DFT results

Al₂Ru(100) surface [I4/mmm, tetragonal], 4.7 Å film by DFT (PBE) -> work function Φ 4.4 eV